La2BiTe in Cmme by optB86b-vdW (remark: doubtful: it includes the strain energy of another functional's geometry) → energy relative to the I41/amd order 1.976 meV/atom